Simulation summary

When Sb3V3N8 [Pm, #6] is calculated with DFT (PBE) (remark: doubtful), the ΔE_f is -0.11 eV/atom. When PbHgAuP2 [Cm, #8] is calculated with PET-MAD-S 1.6 (machine-learned potential), the ΔE_f is -0.03 eV/atom. We ran DFT-LDA on double perovskite MoMgSr2O6 [I4/m, #87] (remark: doubtful: it includes the strain energy of another functional's geometry) and found that its ΔE_f is -3.01 eV/atom. We ran DFT (PBEsol) on Ta4CN3 [Cmmm, #65] and found that its ΔE_f is -0.99 eV/atom. When PbTiCSn [P3m1, #156] is calculated with DFT (PBE), the ΔE_f is 0.48 eV/atom. We ran rev-vdW-DF2 on Hg2SSe [Amm2, #38] and found that its ΔE_f is 0.00 eV/atom. When NbTa2PO10 [Amm2, #38] is calculated with r²SCAN+D3(BJ) (remark: doubtful: it includes the strain energy of another functional's geometry), the ΔE_f is -2.65 eV/atom. We ran PET-OMAD-S (machine-learned potential) on HgK4P2 [R-3m, #166] and found that its ΔE_f is -0.38 eV/atom. When Ti2ScKO6 [I-42m, #121] is calculated with MACE-MPA-0 (machine-learned potential), the ΔE_f is -2.99 eV/atom. We ran DFT (PBEsol) on W3ReS4Te4 [Pm] (remark: doubtful: it includes the strain energy of another functional's geometry) and found that its ΔE_f is -0.33 eV/atom. We ran SevenNet-l3i5 (machine-learned potential) on Pd2Pt2GeSi [Cm, #8] (remark: doubtful) and found that its ΔE_f is -0.57 eV/atom. We ran PET-OMAD-S (machine-learned potential) on Zr2S3Se [P3m1, #156] (remark: doubtful: it includes the strain energy of another functional's geometry) and found that its ΔE_f is -1.53 eV/atom. We ran DFT (PBE) on Ag2Ba2CTe [P-6m2, #187] (remark: doubtful: it includes the strain energy of another functional's geometry) and found that its ΔE_f is 0.00 eV/atom. When AuNaCl2 [P4/mmm, #123] is calculated with DFT (PBE), the ΔE_f is -0.86 eV/atom. When TiZrBa2O6 [Fm-3m, #225] is calculated with DFT-LDA, the ΔE_f is -3.59 eV/atom. We ran MACE-MPA-0 (machine-learned potential) on NbRuSr2O6 [C2/m, #12] and found that its ΔE_f is -2.52 eV/atom.